First-principles data

1. GeYInSe4 in I-4m2: MACE-MPA-0 (machine-learned potential) lowest optical phonon at the zone centre (negative if imaginary) -87.09 cm⁻¹
2. InAlPAs in R3m, +2% biaxial strain parallel to (0001): PET-OMAD-S+D3(BJ) (machine-learned potential) lowest optical phonon at the zone centre (negative if imaginary) 58.67 cm⁻¹
3. B2NP in R3m, (0001) plane strained biaxially by +3%, remaining dimensions unchanged: DFT (PBE) lowest optical phonon at the zone centre (negative if imaginary) 295.3 cm⁻¹
4. KSrWNbO6 in F-43m: PET-OMat-S (machine-learned potential) lowest optical phonon at the zone centre (negative if imaginary) 24.00 cm⁻¹
5. SrHgPI in Pmm2: PBE+D3(BJ) lowest optical phonon at the zone centre (negative if imaginary) 41.99 cm⁻¹
6. KF in Fm-3m, +2.4% biaxial strain in the (001) plane: r2SCAN+D3(BJ) lowest optical phonon at the zone centre (negative if imaginary) 168.2 cm⁻¹
7. PbMgSSe in Pmm2: PET-OMat-S (machine-learned potential) lowest optical phonon at the zone centre (negative if imaginary) 69.86 cm⁻¹
8. ordered InP0.375As0.625 in P2: MACE-MPA-0+D3(BJ) (machine-learned potential) lowest optical phonon at the zone centre (negative if imaginary) 50.92 cm⁻¹